Task: estimate the r2SCAN result for PdInSn (Fmmm).
Answer: enthalpy of formation -0.37 eV per atom

Q: What does PBEsol give for TiWC2 (No. 123)?
A: The enthalpy of formation is -0.50 eV per atom.